compound & symmetry & functional & single-crystal elastic constant C44 [GPa] & Poisson's ratio νH in the Hill approximation & longitudinal acoustic velocity (polycrystalline average) [km s⁻¹] & aggregate shear-wave velocity VS [km s⁻¹] & Debye temperature (elastic) [K] \\
\hline
ScRh2Si2 & No. 139 & PET-OMAD-S (machine-learned potential) & 69.83 & 0.301 & 6.312 & 3.369 & 453.0 \\
Rh2PdZn3 & P4/mmm & PET-MAD-S 1.6 (machine-learned potential) & 89.47 & 0.313 & 4.864 & 2.536 & 354.8 \\
LaYAgAl & No. 216 & DFT-PBEsol & 31.87 & 0.347 & 3.869 & 1.874 & 213.9 \\
Zr6GeSb2 & No. 189 & PET-OMAD-S (machine-learned potential) & 64.23 & 0.304 & 4.828 & 2.562 & 308.0 \\